CoPdNi in P3m1, no. 156 / PBEsol / density of states within about 0.4 eV of the Fermi energy 1.195 states/eV per atom / spin polarization around the Fermi energy -60.32 % / polycrystalline shear modulus in the Voigt-Reuss-Hill approximation 82.58 GPa / Hill-averaged Young's modulus 220.0 GPa / C11 353.3 GPa / C12 165.4 GPa
RbCoF3 in P4/mmm, no. 123 / PBEsol / density of states within about 0.4 eV of the Fermi energy 0.701 states/eV per atom / maximum site-projected spin moment 2.592 μ_B [measured: RbCoF3 (phase not stated): ordered moment = 3 μB (for Co, 4.2 K)]
BaAg6P2 in P4/mmm, no. 123, point defect Vac_P^0, 36-atom supercell / HSE06 / density of states within about 0.4 eV of the Fermi energy 0.180 states/eV per atom
Fe5Si3 in P63/mcm, Ni substituting for Si, 1 in 12 / LDA / density of states within about 0.4 eV of the Fermi energy 0.911 states/eV per atom / spin polarization around the Fermi energy -44.74 % / net magnetic moment of the simulation cell (spin only) 34.72 μ_B / maximum site-projected spin moment 2.343 μ_B
Ba5In2Sn in Fmmm, no. 69, point defect Si_Sn, 1 of 4 replaced / PBEsol / density of states within about 0.4 eV of the Fermi energy 1.057 states/eV per atom
Y5Bi4S in I4/m, no. 87, point defect S_Bi^0, 30-atom supercell / PBEsol / density of states within about 0.4 eV of the Fermi energy 0.325 states/eV per atom
Ru2Al3 in I4/mmm, no. 139, point defect W_Ru, 1 of 10 replaced / HSE03 / density of states within about 0.4 eV of the Fermi energy 0.224 states/eV per atom
Ti6O7 in C2/m, no. 12, point defect Se_O (site 3 of 4), 1 of 14 replaced / r2SCAN / density of states within about 0.4 eV of the Fermi energy 0.414 states/eV per atom